{"compound": "rock-salt BaS", "method": "r2SCAN", "net magnetic moment μ [Bohr magnetons per atom]": 0.00}